[r2SCAN meta-GGA] monoclinic Sc4SiSb (C2/c): density of states at the Fermi level = 0.76 per eV per atom